Simulation summary

With r²SCAN, we obtain for CoGa2S4 [I-4] a lattice constant a of 5.274 Å, a lattice constant c of 10.40 Å, a density of 3.748 g/cm³ and a mean distance to the nearest neighbour of 2.287 Å. When it is measured, a = 5.254, c = 10.393 Å (α). With r²SCAN, we obtain for CoNiFe [Imm2] a formation energy of -0.02 eV per atom. With GGA-PBEsol, we obtain for K2SeS [P63mc] (+1.5% biaxial strain in the (0001) plane) a calculated smallest direct gap of 1.199 eV. With HSE, we obtain for Li2Ta2SeS3 [P3m1] (+0.75% uniaxial strain along [1-100]) a calculated smallest direct gap of 1.690 eV. With HSE, we obtain for Sr2N2Cl [C2/c, monoclinic] a density of states within about 0.2 eV of the Fermi level of 0.131 states/eV per atom, a shear modulus (Hill average) of 26.94 GPa, a Young's modulus (Hill average) of 67.56 GPa, a Poisson's ratio (Hill average) of 0.254, a longitudinal speed of sound in a polycrystal of 4.541 km/s and a transverse speed of sound in a polycrystal of 2.608 km/s. With HLE16, we obtain for Mg2Pb2SeTe3 [P-4m2] a hole mass (harmonic mean over directions) of 1.527 m_e. Calculations on SnFe3Ge2 [P6/mmm] (-1.5% uniaxial strain along [11-20]) with r²SCAN yield a lattice constant c of 4.053 Å, a density of 7.654 g/cm³, a mean distance to the nearest neighbour of 2.522 Å, a shortest distance from Fe to its first shell of neighbours of 2.514 Å, a longest distance from Fe to its first shell of neighbours of 2.595 Å and a mean transverse strain of 0.310 %. Calculations on ZnCrF6 [R-3, rhombohedral] (uniaxial strain ∥ [0001]: +2.4%) with HSE yield a lattice constant a of 5.113 Å, a lattice constant c of 13.64 Å, a density of 3.732 g/cm³, a mean distance to the nearest neighbour of 1.846 Å, a shortest distance from F to its first shell of neighbours of 1.818 Å and a longest distance from F to its first shell of neighbours of 2.038 Å. With r²SCAN, we obtain for YIn2GaO6 [P-6m2, hexagonal] a lowest optical phonon at the zone centre (negative if imaginary) of -49.36 cm⁻¹. With WC, we obtain for Tl2SiCl6 [Fm-3m, cubic] an electron effective mass of 0.49 electron masses. With GGA-PBEsol, we obtain for Ga5P2As2Sb [R3m, rhombohedral] (under biaxial strain of +1% in the (10-10) plane, other dimensions fixed) an energy relative to the unstrained cell of 2.194 meV/atom and a mean in-plane stress, positive in tension of 1.560 GPa. Calculations on cobalt digermanide [Cmce, orthorhombic] with DFT-LDA yield a volume of 13.7 Å³ per atom. With TPSSh, we obtain for KRbTl2O2 [Cm, monoclinic] (under biaxial strain of -2.4% in the (010) plane, other dimensions fixed) a calculated band gap of 1.85 eV. Calculations on AlGeS2 [R-3m, rhombohedral] with GGA-PBEsol yield an elastic constant C13 of 25.07 GPa, an elastic constant C33 of 223.6 GPa, an elastic constant C44 of 12.18 GPa, a Drude plasma energy (mean over directions) of 4.072 eV, a Drude plasma energy (in the basal plane) of 4.150 eV and a Drude plasma energy (along c) of 3.910 eV. With GGA-PBEsol, we obtain for BaSrS2O6 [R-3, rhombohedral] (in the BaSrSe2O6 lattice) a static dielectric constant of 16.8. Calculations on ScInZnSe3 [Cmcm, orthorhombic] with r2SCAN+rVV10 yield a volume of 24.1 Å³ per atom.